Computed values

Compound, System, Method, Remark, ¹⁷O NMR quadrupolar coupling parameter C_Q [MHz]
a-InGaZnO4 cooled at a rate of 270 × 10¹² K/s, "O atom (bonded to 1 In, 1 Ga and 1 Zn at 1.82 to 2.11 Å), no defects, quench #8", r2SCAN with semicore states, "such values missed their lab check; a learned potential made the glass; the sign means little, as η is near 1", 2.38